DFT results

According to PBE, GeSi3 in P-4m2 ((100) in-plane biaxial strain of +3.6%) has a theoretical band gap of 0.18 eV.
At the PBE0@PBE level, BaSrHf2O6 in Amm2 shows a theoretical band gap of 6.20 eV.
At the rev-vdW-DF2 level, bismuth oxyselenide in R3m shows a theoretical band gap of 1.21 eV.
At the PBE+U level, SrPbZrTiO6 in Pmm2 shows a theoretical band gap of 2.67 eV.
According to rev-vdW-DF2, TiWN in Cm (-0.75% biaxial strain in the (001) plane) has a theoretical band gap of 0.00 eV.
At the HSEsol level, ScGa2Al3N6 in P3m1 shows a theoretical band gap of 3.56 eV.
At the PBE+D3(BJ) level, Cd4S3Se in Cm (-3% biaxial strain in the (001) plane) shows a theoretical band gap of 0.82 eV.
According to PBEsol, ZrRuN2 in R-3m (under uniaxial strain of -1.5% in the [11-20] direction) has a theoretical band gap of 0.30 eV.